HfZrO4 [Pc], La on Hf's site next to W on Hf's site, an ordered alloy, in its lowest form at each charge by DFT-r2SCAN (remark: not checked against measurements) -> relaxation volume (charge 0) 10.6 Å³